Calculated properties

| Formula | Symmetry | System | Functional | Result |
|---|---|---|---|---|
| InSbS3 | C2/m, No. 12 | two-dimensional crystal, number of layers: 1 | HSE06+BSE | ground-state direct-exciton binding energy 0.582 eV; first bright exciton energy EX 1.660 eV |
| KIn2F7 | Cmmm, No. 65 | - | HSE06+BSE | ground-state direct-exciton binding energy 1.459 eV; first bright exciton energy EX 4.643 eV; RI at 589 nm (incl. excitons) 1.530 |
| CaAg2S2 (11-20) | P-3m1, No. 164 | film thickness 4.1 Å | HSE06+BSE | ground-state direct-exciton binding energy 0.967 eV; first bright exciton energy EX 1.205 eV |
| HfZrSnS6 | R3, No. 146 | two-dimensional crystal, number of layers: 1 | HSE06+BSE | ground-state direct-exciton binding energy 0.765 eV; first bright exciton energy EX 1.656 eV |